Simulation summary

amorphous InGaZnO4 (a-InGaZnO4), O atom (bonded to 1 In, 1 Ga and 1 Zn at 1.83 to 2.04 Å), defect-free, quenched sample 3 by r2SCAN meta-GGA (remark: such values missed their lab check; a learned potential made the glass) → ¹⁷O quadrupolar coupling constant C_Q 4.53 MHz, asymmetry parameter of the nuclear quadrupole interaction 0.69